Within HSEsol, neon in Im-3m is found to have a calculated energy gap of 14.70 eV. Experiment gives Ne (solid, Fm-3m) a band gap of 21.4 eV (between occupied and unoccupied single-particle bands).